r²SCAN gives the niobium vanadium ruthenium boride Nb2VRu5B2 (P4/mbm) a 400–700 nm absorption cross section per volume of a sphere in water in the small-particle limit of 5.6 μm²/μm³ and a 700–1350 nm absorption cross section per volume of a sphere in water in the small-particle limit of 1.7 μm²/μm³. r²SCAN predicts that intermetallic Cu2Au5Zn2 (C2/m) has an average Bader charge of Cu of 0.34 e, an average Bader charge of Au of -0.39 e and an average Bader charge of Zn of 0.63 e.